crystal	space group	case	functional	result
CrGaF5	No. 71	ε_biax = +4.5% in the (010) plane	PBEsol	electronic DOS in a window of about ±0.2 eV centered on the Fermi energy 0.196 states/eV per atom; spin polarization near the Fermi level 100 %; largest atomic spin magnetic moment 3.687 Bohr magnetons; average of the two in-plane principal stresses (tension taken as positive) 10.44 GPa
RuCo3Si4	No. 146	-	LDA	electronic DOS in a window of about ±0.2 eV centered on the Fermi energy 0.747 states/eV per atom; largest atomic spin magnetic moment 0.000 Bohr magnetons
VTi3Si2Ge2	No. 6	in the HfTi3Si2Ge2 lattice	PBEsol	electronic DOS in a window of about ±0.2 eV centered on the Fermi energy 0.577 states/eV per atom
sudburyite (PdSb)	No. 194	-	PBE	electronic DOS in a window of about ±0.2 eV centered on the Fermi energy 0.449 states/eV per atom; average Fermi velocity 8.202 10⁵ m/s
SnGe	No. 13	-	r²SCAN	electronic DOS in a window of about ±0.2 eV centered on the Fermi energy 0.395 states/eV per atom; average Fermi velocity 11.29 10⁵ m/s
PtNiGeSi	No. 6	-	PBEsol	electronic DOS in a window of about ±0.2 eV centered on the Fermi energy 0.253 states/eV per atom
Sm2YCdZn4	No. 166	uniaxial strain ∥ [0001]: -2%	LDA	electronic DOS in a window of about ±0.2 eV centered on the Fermi energy 2.403 states/eV per atom; spin polarization near the Fermi level 76.70 %; largest atomic spin magnetic moment 5.446 Bohr magnetons; strain energy 2.877 meV per atom; uniaxial stress (tension positive) -2.349 GPa
HfN	No. 194	-	LDA	electronic DOS in a window of about ±0.2 eV centered on the Fermi energy 0.368 states/eV per atom; average Fermi velocity 4.973 10⁵ m/s; total energy with respect to the NaCl-type structure 381.2 meV per atom
TiSi	Cmmm	+1.6% biaxial strain in the (010) plane, other dimensions held	PBE	electronic DOS in a window of about ±0.2 eV centered on the Fermi energy 0.566 states/eV per atom; strain energy 7.462 meV per atom; average of the two in-plane principal stresses (tension taken as positive) 4.994 GPa
AuCuIn2Sn4	No. 164	ε_biax = -2.4% in the (10-10) plane	r²SCAN	electronic DOS in a window of about ±0.2 eV centered on the Fermi energy 0.341 states/eV per atom; strain energy 5.489 meV per atom; average of the two in-plane principal stresses (tension taken as positive) -1.524 GPa
HfTaC2	No. 123	in the TiTaC2 lattice	WC	electronic DOS in a window of about ±0.2 eV centered on the Fermi energy 0.251 states/eV per atom; average Fermi velocity 8.158 10⁵ m/s
BaSrRuO4	No. 107	-4.5% (001) biaxial strain, out-of-plane dimension fixed	PBE	electronic DOS in a window of about ±0.2 eV centered on the Fermi energy 0.387 states/eV per atom; strain energy 68.78 meV per atom; average of the two in-plane principal stresses (tension taken as positive) -19.63 GPa